Calculations on C₄H₁₄MgN₂O₁₀P₂ [P2₁, no. 4] with r2SCAN+rVV10 yield a hole density of states mass of 12 m_e, an effective density of valence states at 300 K of 1e+21 per cm³ and a distance to the next valence band of 0.00 eV.